Computed values

We ran DFT (r2SCAN) on Hf3Co2Ga4 in P-6 and found that its bulk modulus is 149 GPa.

When Sc2RhSi3 in Cm is calculated with DFT (r2SCAN), the interband ε2 (3 eV) is 15 and the interband ε2 (5 eV) is 10.